DFT results

Formula & System & Method & Remark & Zero-point vibrational energy correction to the adsorption energy before reaction [eV] \\
\hline
clean p(2×2)-reconstructed Si(100) surface with buckled dimers & etch step COF2(g) → COF (on 2 Si) + F (on 1 Si) (COF2 breaking its C-F bond), 1.18 nm² slab cell & r2SCAN+rVV10 & the adsorbed state is a chemically bound adduct; the path starts from an adduct & 0.02 \\